First-principles data

At the DFT-r2SCAN level, tetragonal NbMoN (P4/nmm) (+1% biaxial strain parallel to (001)) shows a volume of 13 Å^3/atom.
According to TM, SrAg2PbS4 (I-42m) (-0.75% uniaxial strain along [100]) has a density of states N(E) averaged over approximately EF ± 0.2 eV of 0.560 states/eV per atom.